Simulation summary

Q: What does r2SCAN+rVV10 give for thallium samarium erbium selenide (Tl2SmErSe4) in P2/m?
A: The average partial charge on thallium by Bader partitioning is 0.57 e, the average partial charge on samarium by Bader partitioning is 1.85 e, the average partial charge on erbium by Bader partitioning is 1.89 e and the average partial charge on selenium by Bader partitioning is -1.22 e.

Q: What does r2SCAN give for Ta4Nb in I4/m?
A: The average partial charge on tantalum by Bader partitioning is -0.03 e and the average partial charge on niobium by Bader partitioning is 0.11 e.

Task: estimate the r2SCAN result for yttrium cobalt ruthenium silicide (YCoRuSi2) in I-4m2.
Answer: average partial charge on yttrium by Bader partitioning 1.77 e, average partial charge on cobalt by Bader partitioning -0.48 e, average partial charge on ruthenium by Bader partitioning -1.45 e and average partial charge on silicon by Bader partitioning 0.08 e

Q: What does r2SCAN+rVV10 give for C7H15N3O5 in P2_1?
A: The average partial charge on carbon by Bader partitioning is 0.84 e, the average partial charge on hydrogen by Bader partitioning is 0.29 e, the average partial charge on oxygen by Bader partitioning is -1.27 e and the average partial charge on nitrogen by Bader partitioning is -1.27 e.

Q: What does r2SCAN+rVV10 give for Fr6H5F in C2/m?
A: The average partial charge on francium by Bader partitioning is 0.78 e, the average partial charge on hydrogen by Bader partitioning is -0.76 e and the average partial charge on fluorine by Bader partitioning is -0.90 e.

Q: What does r2SCAN+rVV10 give for cesium rubidium copper phosphide (CsRb4CuP2) in P6_3/mmc?
A: The average partial charge on cesium by Bader partitioning is 0.65 e, the average partial charge on rubidium by Bader partitioning is 0.70 e, the average partial charge on copper by Bader partitioning is -0.18 e and the average partial charge on phosphorus by Bader partitioning is -1.63 e.

Q: What does r2SCAN+rVV10 give for Ba8As5Se in I-4?
A: The average partial charge on barium by Bader partitioning is 1.28 e, the average partial charge on arsenic by Bader partitioning is -1.76 e and the average partial charge on selenium by Bader partitioning is -1.45 e.

Task: estimate the r2SCAN+U result for CoAsO4 in Imma.
Answer: average partial charge on cobalt by Bader partitioning 1.50 e, average partial charge on arsenic by Bader partitioning 2.75 e and average partial charge on oxygen by Bader partitioning -1.06 e